{"compound": "Si2CN4", "space_group": "Aea2, no. 41", "system": "K_{Si}", "method": "DD-RSH-CAM", "closest potassium–nitrogen distance, charge state +3 [Å]": 2.68, "Δr(K) from the lattice site, q = +3 [Å]": 3.81, "closest potassium–nitrogen distance, charge state +1 [Å]": 2.73, "Δr(K) from the lattice site, q = +1 [Å]": 3.05, "closest potassium–nitrogen distance, charge state 0 [Å]": 2.58, "Δr(K) from the lattice site, q = 0 [Å]": 1.62}